Calculated properties

SOGGA run on AuAgPt3 (Cm, no. 8) finished: DOS near E_F (about ±0.4 eV) = 0.892 states/eV per atom
HSEsol run on W3MoCrN5 (P3m1), Zr substituting for W (site 2 of 3), 1 in 12 (remark: doubtful: the cells may differ in a second way, such as a distortion that only some of them made, so their differences needn't come from the stated change) finished: DOS near E_F (about ±0.4 eV) = 0.433 states/eV per atom
r2SCAN+rVV10 run on Rh3Mg3Ge (R-3m, no. 166), Zn_Mg center, 1 in 12 finished: DOS near E_F (about ±0.4 eV) = 0.200 states/eV per atom
r2SCAN run on CaZnSn (P63mc), Sb substituting for Sn, 1 in 8 finished: DOS near E_F (about ±0.4 eV) = 0.236 states/eV per atom
HSE06 run on RhFeBaP2 (I-4m2, no. 119), Rh_Fe^0 center, 25-atom cell finished: DOS near E_F (about ±0.4 eV) = 0.317 states/eV per atom
TM run on Ni4PdPtFe6 (P4mm, no. 99) finished: DOS near E_F (about ±0.4 eV) = 0.697 states/eV per atom, spin polarisation near the Fermi level = -49.38 %, largest atomic spin magnetic moment = 2.791 μ_B
PBEsol run on A15 RhCr3 (Pm-3n, no. 223), Ru_Rh center, 1 in 8 finished: DOS near E_F (about ±0.4 eV) = 1.398 states/eV per atom
HSE12s+SOC run on Nb3Ta4 (P6/mmm, no. 191) finished: DOS near E_F (about ±0.4 eV) = 0.727 states/eV per atom
r2SCAN+SOC run on Pt3AgCu8 (Pmmm), Au substituting for Cu (site 4 of 5), 1 in 32 finished: DOS near E_F (about ±0.4 eV) = 0.437 states/eV per atom
HSE12s run on TaMo (P4mm), neutral N interstitial, 24-atom cell finished: DOS near E_F (about ±0.4 eV) = 0.462 states/eV per atom
r2SCAN run on Ag4YMg6 (P-6m2, no. 187), In_Mg center (13-fold site), 1 in 18 finished: DOS near E_F (about ±0.4 eV) = 0.406 states/eV per atom
PBEsol run on Cu3Au-type Pt3Ti finished: DOS near E_F (about ±0.4 eV) = 0.736 states/eV per atom
PBEsol run on CuBa2O3 (Immm, no. 71), Pd_Cu center, 1 in 5 finished: DOS near E_F (about ±0.4 eV) = 0.121 states/eV per atom
r2SCAN run on Mo2C (I4/mcm, no. 140) finished: DOS near E_F (about ±0.4 eV) = 0.573 states/eV per atom
PBEsol run on 6H-BaFeO3 (P63/mmc), Li substituting for Fe (site 2 of 2), 1 in 6 finished: DOS near E_F (about ±0.4 eV) = 0.268 states/eV per atom, spin polarisation near the Fermi level = -28.82 %, total spin moment per cell = 16.4 μ_B, largest atomic spin magnetic moment = 3.203 μ_B
PBEsol run on Co3IrRu3 (P3m1, no. 156) finished: DOS near E_F (about ±0.4 eV) = 1.070 states/eV per atom, spin polarisation near the Fermi level = -10.11 %, largest atomic spin magnetic moment = 1.729 μ_B